r2SCAN+rVV10 run on monolayer PdSe2/Ir(111) interface (remark: the sheet didn't stay whole) finished: ideal work of separation (unrelaxed) = 3.033 J/m^2, monolayer–substrate separation = 2.171 Å, work function Φ of the contact = 5.625 eV, VL shift on addition of the two-dimensional layer = -0.430 eV
r2SCAN+rVV10 run on monolayer SnO/As(0001) interface finished: ideal work of separation (unrelaxed) = 0.223 J/m^2, monolayer–substrate separation = 3.538 Å, work function Φ of the contact = 4.452 eV, VL shift on addition of the two-dimensional layer = -0.258 eV
r2SCAN+rVV10 run on monolayer GeS/Ag(111) interface finished: ideal work of separation (unrelaxed) = 0.811 J/m^2, monolayer–substrate separation = 2.618 Å, work function Φ of the contact = 4.505 eV, VL shift on addition of the two-dimensional layer = -0.254 eV
r2SCAN+rVV10 run on monolayer Sb2Te3/Ga(010) interface finished: ideal work of separation (unrelaxed) = 0.663 J/m^2, monolayer–substrate separation = 2.461 Å, work function Φ of the contact = 4.876 eV, VL shift on addition of the two-dimensional layer = -0.474 eV